| Crystal | Method | Remark | E_ad of N using RPBE [eV] |
|---|---|---|---|
| (110) chalcopyrite ZnGeSb2 surface | RPBE | relaxed again to a volume 9% larger than its try's | 1.59 |